DFT results

Q: What does HSE06 give for Al₅Ni₃IrRu [P-1] (P-1-ordered, unlike-pair fraction 67%) (remark: doubtful: it includes the strain energy of another functional's geometry)?
A: The E_f is -0.65 eV atom⁻¹.

Q: What does HSE06 give for Fe9Al2Ga [P-3m1]?
A: The E_f is -0.14 eV atom⁻¹.

Q: What does r2SCAN give for MoTa [Pm-3m]?
A: The E_f is -0.20 eV atom⁻¹.

Task: estimate the TM result for Sc₃O [P6₃/mcm].
Answer: E_f -1.53 eV atom⁻¹